DFT results

Calculations on CsNa2TaS4 (space group I-42m) with GGA-PBEsol yield a shear modulus (Hill average) of 8.32 GPa, a Young's modulus (Hill average) of 22.19 GPa, an elastic constant C11 of 45.09 GPa, an elastic constant C12 of 18.84 GPa and an elastic constant C13 of 12.67 GPa.